Formula  Symmetry  Theory  Result
tetragonal Ba2MgAg3Ga4  P-4m2  r2SCAN  shortest Ag–Ga bond length 2.70 angstrom; shortest Mg–Ga bond length 2.75 angstrom; shortest Ba–Ag bond length 3.55 angstrom
tetragonal CaAgZnGa2  I-4m2  r2SCAN  Fermi-level density of states 0.40 per eV per atom
monoclinic KCeCuCl6  C2/c  r²SCAN+rVV10  principal EFG component Vzz at the K site -0.80 ×10²¹ V/m²; EFG asymmetry (K) 0.25; size of the K NMR quadrupolar coupling CQ 1.16 MHz; highest K NQR frequency 0.587 MHz; principal EFG component Vzz at the Cu site -11.3 ×10²¹ V/m²; EFG asymmetry (Cu) 0.02
tetragonal TiTaNb2  P4/mmm  r2SCAN  C_abs/V of a small sphere in water (400–700 nm) 16 μm²/μm³; C_abs/V of a small sphere in water (700–1350 nm) 3.7 μm²/μm³
RbSr2AtO6  R-3  r²SCAN shifted to the HSE06 gap  long-wavelength refractive index 1.82; high-frequency dielectric constant 3.31; refractive index at 589 nm 1.86; long-wavelength Δn 0.022; 589 nm birefringence 0.027; constringence 23
C2H13NO12Se2U  P-1  r²SCAN+rVV10  hole effective mass mh* at 7° from [100] 36 m₀
tetragonal VRuIr6  P4/mmm  r2SCAN  theoretical band gap including spin-orbit coupling 0.00 eV
Ti2PdCu2  P4/nmm  r2SCAN  volume 14.2 Å^3/atom